Simulation summary

With HSE06-D3(BJ)//r2SCAN+rVV10, we obtain for the reaction Ge2H6(g) → GeH3* + GeH3* (dissociative adsorption; GeH3 goes to the Ge adatom and GeH3 to the Ge rest atom) at an adatom and the nearest rest atom (bare Ge and bare Ge) on clean Ge(111)-(2×2) with adatoms (1.66 nm² slab cell) (remark: r2SCAN+rVV10 missed its lab check on barriers) an activation energy from the adsorbed state of 0.87 eV, an energy of the transition state above the separated reactants of 0.28 eV, a barrier for the reverse reaction of 1.88 eV and an overall kinetic barrier (largest cumulative energy climb between any state and a later one) of 0.87 eV.
Calculations on the reaction O-Hf(NMe2)3* + H2O → O-Hf(NMe2)2(OH)* + HNMe2 (co-reactant's ligand exchange; following O-H* + Hf(NMe2)4 → O-Hf(NMe2)3* + HNMe2; the grafted Hf is bonded to two O and one OH of the surface) on hydroxylated monoclinic HfO2(001), with 7.6 bridging OH per nm² (1.06 nm² cell) with rev-vdW-DF2//r2SCAN+rVV10 (remark: r2SCAN+rVV10 missed its lab check on barriers) yield a barrier height with respect to an intermediate of 0.24 eV, an energy of the transition state above the separated reactants of -0.82 eV, a reverse activation barrier with an intermediate as starting state of 0.43 eV and an effective energy barrier including the desorption step (largest climb from any state to any later state) of 0.91 eV.
With r2SCAN+rVV10, we obtain for the reaction O-H* + HfCl4 → O-HfCl3* + HCl (first ligand exchange) on Si(100)-2×1 covered by OH and H (one each per dimer), same-side OH arrangement along the dimer row (1.18 nm² slab cell) (remark: this method missed its lab check on barriers) an activation energy from the adsorbed state of 0.72 eV, an energy of the transition state above the separated reactants of -0.51 eV, an Ea,rev (from adsorbed products) of 0.25 eV and an effective energy barrier including the desorption step (largest climb from any state to any later state) of 0.76 eV.
Calculations on the reaction SiPh(OMe)3 → SiPh(OMe)2* + OMe* (SiPh(OMe)3 = trimethoxy(phenyl)silane) on amorphous Al2O3 surface with an OH density of 7.2 nm⁻² (lateral cell area: 2.22 nm²) with ωB97M-V//r2SCAN+rVV10 (remark: r2SCAN+rVV10 missed its lab check on barriers; one patch of a glass that a learned potential made; the slab has a lower form) yield an activation barrier from the adsorbed state of 1.18 eV and a saddle-point energy relative to the isolated reactants of -0.60 eV.
Calculations on the ligand transfer O* + Htfac → O-H* + tfac* (tfac = trifluoroacetylacetonate), which hands tfac to a top Si atom (originally bonded to 4 O) on amorphous SiO2 with 1.4 free OH per nm² (1.45 nm² cell) with HSE06-D3(BJ)//r2SCAN+rVV10 (remark: not checked against measurements; one patch of a glass that a learned potential made; the site is in a strained three-membered ring; the surface is metastable, as it has a lower form) yield an activation energy from the adsorbed state of 0.72 eV, a ΔETS (relative to the separated reactants) of 0.12 eV and an overall barrier height, max(Ej − Ei) for state j after state i of 0.72 eV.
Calculations on the ligand transfer Cl* + Al(CH3)3 → CH3* + AlCl(CH3)2, which hands CH3 to a top Ni atom (originally bonded to 5 Cl) on NiCl2(10-14) (1.44 nm² cell) with rev-vdW-DF2//r2SCAN+rVV10 (remark: r2SCAN+rVV10 missed its lab check on barriers; a lower path may exist; its electronic state is in doubt; no saddle was found; the product has a lower form) yield an activation energy from the adsorbed state of 1.12 eV and an overall activation barrier including product desorption (maximum energy increase from any state to a subsequent one) of 1.12 eV.
With rev-vdW-DF2//r2SCAN+rVV10, we obtain for the reaction [C2H2N3]* + MoCl5 → Cl* + [C2H2N3]MoCl4* at a full inhibitor layer of 1,2,4-triazole (bound by triazole → C2H2N3* + ½ H2; 5.6 per nm²) on bare TiN(100) (1.78 nm² cell) (remark: not checked against measurements; from a constrained structure, not a true saddle; its electronic state is in doubt) an activation barrier from the adsorbed state of 4.97 eV.
With RPBE//r2SCAN+rVV10, we obtain for the etch step (*N)2(*NH)SiF + H2O(g) → (*N)2SiF(OH)···*NH2 (H2O adding across the Si-N back bond (to *NH)) on β-Si3N4(0001) with 6.0 OH and 6.0 NH per nm² (1.50 nm² cell) (remark: r2SCAN+rVV10 missed its lab check on barriers; the surface is metastable, as it has a lower form) an activation energy from the adsorbed state of 2.15 eV, a ΔETS vs. isolated reactants of 1.97 eV and a reverse activation barrier of 0.71 eV.